Calculated properties

compound	symmetry	case	method	remark	result
4H-SiC(0001), with one H on each top Si atom	-	band of the antisymmetric N-C stretch of CH3 bonded to N (mixed with the rock of CH3 bonded to N; 2 modes per cell) at the reacting site after the step Si-H* + Hf(NMe2)4 → Si-Hf(NMe2)3* + HNMe2, 1.0 nm² cell	rev-vdW-DF2	the product may have lower forms	⟨d⟩ of the stretching bonds 1.458 Å
Ca/Sn co-doped rocksalt AlN with 8.33% Ca and 8.33% Sn on the cation sites	-	stress-free, one quasi-random Al40Ca4Sn4N48 cell	r2SCAN+rVV10	-	effective coordination number (ECN) of N 5.7; average bond distance of N to its bonded neighbors 2.065 Å
unmodified silver (111)	-	ordered monolayer of the alcohol C4H10O (R-OH → RO* + ½ H2, R = butyl), 4.63 molecules per nm², 1 per cell	BEEF-vdW on rev-vdW-DF2 geometries	this kind of calculation missed its lab check; such changes were mostly too negative	work-function modification Δϕ due to the coating -0.69 eV
wurtzite AlN with Mg on 16.7% of the cation sites and Zr on 16.7% of the cation sites	-	(0001) film at 0% biaxial strain, one quasi-random Al32Mg8Zr8N48 cell, uniform polarization reversal through the layered hexagonal structure	r2SCAN+rVV10	-	anion switching displacement relative to the cations (mean) 1.100 Å; Z* of an anion averaged over its travel -2.99 e
breaking of the silicon-silicon bond in SiF3-SiH3 (a molecular model of silicon) by the NH2O⁻ ion in water	-	3 further explicit waters, etchant at 1 mol/L, associative path	ωB97M-V/C-PCM//B3LYP-D4	this method missed its lab check; the change with temperature is unreliable	common logarithm of the transition-state theory (TST) rate per bond per second in 1 molar etchant at 80 °C 5.4
hydroxylated α-Al2O3(0001) with a bridging OH density of 15.3 nm⁻²	-	band of the antisymmetric Al-O stretch of O bonded to two Al and Hf (mixed with the skeletal bend at Al bonded to six O; antisymmetric Al-O stretch of OH bonded to two Al; one mode per cell) at the reacting site after the step O-H* + Hf(OMe)4 → O-Hf(OMe)3* + MeOH, 1.4 nm² cell	PBEsol	such values missed their lab check in r2SCAN+rVV10; the product may have lower forms; less sure, as it couples to atoms that were held	harmonic vibrational wavenumber ν̃ 618 cm⁻¹
amorphous ternary oxide containing gallium and zinc in a mole ratio of 5 to 1	-	O atom (bonded to 3 Ga; 2.39 Å from the defect) at interstitial H (charge +1; as a hydroxyl; nearest metals Ga at 2.4 Å, Ga at 2.5 Å, Ga at 2.9 Å, Ga at 3.0 Å and Ga at 3.0 Å)	HSE06 on r2SCAN geometries	such values missed their lab check; a learned potential made the glass	¹⁷O quadrupole coupling constant (C_Q) -3.86 MHz
the reaction Al(CH3CH(CH2)CH3)2(iPr-amd)* → Al(CH3CH(CH2)CH3)2* + iPr-amd* on Al/Cu-terminated η2-CuAl(001) (axes b < c < a)	-	iPr-amd: N,N'-diisopropylacetamidinate	r2SCAN+rVV10//rev-vdW-DF2	this method puts whole depositions too far uphill	ΔE_rxn (species adsorbed separately) -0.65 eV
gaseous Zr(OMe)4(PH3)	-	name: tetramethoxo(phosphine)zirconium	binary-encounter-Bethe (BEB) theory on Hartree-Fock orbitals with an ωB97M-V threshold	not checked against measurements	peak electron-impact TICS 25.6 Å²; peak position of the electron-impact ionization cross section 82 eV
amorphous oxide with a metal composition of In:Ga:Zn = 5:1:6	-	Zn atom (bonded to 4 O; 3.64 Å from the defect) at an O vacancy (charge 0; the missing O was bonded to 1 In, 1 Ga and 2 Zn; nearest metals Ga at 1.4 Å, Zn at 1.6 Å, Zn at 1.7 Å, In at 2.7 Å and Zn at 3.3 Å)	r2SCAN	not checked against measurements; a learned potential made the glass; with the core hole its sign may differ	initial-state Zn 1s core-level binding energy shift relative to the Zn average in the defect-free film 0.22 eV; initial-state ΔBE(Zn 1s) vs. the same atom without the defect 0.01 eV
bare (110)-oriented GaSb substrate	-	etch step *SbH + HCl(g) → Cl (on 1 Ga) + *SbH-H (HCl splitting its H-Cl bond; once the site has reacted with 1 HCl), 1.58 nm² cell	r2SCAN+rVV10	not checked against measurements	reaction barrier measured from the adsorbed initial state 0.76 eV; E(TS) − E(separated reactants) 0.12 eV; E_a (reverse) 0.61 eV
wurtzite zinc oxide	P63mc	zinc-site sodium neighboring the oxygen vacancy, net spin 0 μB at charge +1 and 1 μB at charge 0	HSE06 + one-dimensional multiphonon theory	one charge is never the lowest (negative U); from an extrapolated curve; other routes probably dominate; such values missed their lab check badly, and real capture can be far faster	direct NMP electron capture cross section, 300 K, charge state +1 3.4e-15 cm²; direct NMP electron capture cross section, 150 K, charge state +1 3e-17 cm²; direct NMP electron capture cross section, 450 K, charge state +1 1.7e-14 cm²; electron capture coefficient C_n at 300 K by direct multiphonon capture, initial charge state +1 8e-08 cm³/s; thermal activation energy of σ_n near 300 K, electron capture at q = +1 0.13 eV
NbB2 (niobium diboride)	P6/mmm	tin in an interstitial position	RPBE on r2SCAN geometries	not checked against measurements; it pushes an atom of B off its site	dissolution energy of Sn, referenced to bulk Sn 12.58 eV
otherwise H-terminated Si(110)	-	band of the Si-C stretch of CH3 bonded to Si (mixed with the wag of SiH2 bonded to C and Si; one mode per cell) at the reacting site after the step SiH3CH3(g) → SiH2CH3* + H* (at two bonded surface atoms (bare Si and bare Si)), 1.3 nm² cell	r2SCAN+rVV10	the product may have lower forms	relative contribution of the named vibration to the band 73 %
the reaction Al(CH3)3* → Al(CH3)2* + CH3* on Al-terminated RuAl(100) precovered with 13.0 F per nm²	-	1.07 nm² cell	harmonic transition-state theory on rev-vdW-DF2	this method missed its lab check on clean surfaces' barriers; the surface itself rearranges; the layer rearranges into a higher form than its reference, and a lower one may exist; any barrier to entering the layer is left out; an earlier saddle may be higher	log10 of the reactive sticking coefficient at 300 °C, neglecting site blocking by the layer 0.0
first intermediate (INT1) of the Si(OH)2F-GeH3 + OH⁻ reaction in water (Si–Ge bond cleavage, cluster model of SiGe)	-	3 further explicit waters, etchant at 1 mol/L, associative path; at this point: adduct	B3LYP-D4/C-PCM	-	internuclear distance of the scissile Si–Ge bond to the leaving group 2.402 Å